Bi2CuO4 (I4/mmm) / r2SCAN meta-GGA / E_form: -1.05 eV per atom
intermetallic La2CoCuAg (#11) / r2SCAN meta-GGA / E_form: -0.13 eV per atom
cobalt gallium germanide (Co2GaGe) (#123) / r2SCAN meta-GGA / E_form: -0.06 eV per atom
NaGe2BO6 (C2/c) / r2SCAN meta-GGA / E_form: -2.04 eV per atom
D023 TiAl3 (I4/mmm) / r2SCAN meta-GGA / E_form: -0.44 eV per atom; vs expt.: TiAl3 (DO22, I4/mmm): formation enthalpy -146.4 kJ/mol (298 K)
RbAg2VS4 (Ama2) / r2SCAN+rVV10 / E_form: -0.79 eV per atom
intermetallic LaCo4Sn12 (#204) / r2SCAN meta-GGA / E_form: -0.02 eV per atom
ScNiAl (Pnma) / r2SCAN meta-GGA / E_form: -0.65 eV per atom
strontium silver ruthenium oxide (Sr2Ag2RuO6) (#12) / r2SCAN meta-GGA / E_form: -1.50 eV per atom
V6O7F5 (P1) / r2SCAN+U / E_form: -2.76 eV per atom
KPuGeO5 (C2/c) / r2SCAN+U / E_form: -2.45 eV per atom
intermetallic Y3Rh7Cu2 (#166) / r2SCAN meta-GGA / E_form: -0.58 eV per atom